{"compound": "La2RuCuSb4", "space_group": "P-4m2", "system": "under biaxial strain of +1% in the (100) plane, other dimensions fixed", "method": "PBE", "electronic DOS in a window of about ±0.2 eV centered on the Fermi energy [states/eV per atom]": 0.734, "degree of spin polarisation around E_F [%]": 1.11, "max. atomic spin moment m_s [μB]": 0.247, "elastic strain energy [meV/atom]": 2.104, "average of the two in-plane principal stresses (tension taken as positive) [GPa]": 1.384}
{"compound": "BaCd2P2", "space_group": "P-3m1", "system": "at p = 6 GPa", "method": "PBEsol", "volume per atom [Å³/atom]": 22.7}
{"compound": "TiO2", "space_group": "Pnma", "system": "+0.75% [100]/[010] shear strain", "method": "PBEsol+U", "m_h* (harmonic average over directions) [m_e]": 3.003, "lab value": "unstrained TiO2 (anatase, I41/amd): hole mass = 0.8 m_e (298 K)"}
{"compound": "InGa5P3As3", "space_group": "Pm", "method": "PBEsol", "minimum distance from Ga to its nearest neighbors [Å]": 2.352, "first-shell Ga bond distance (max.) [Å]": 2.464}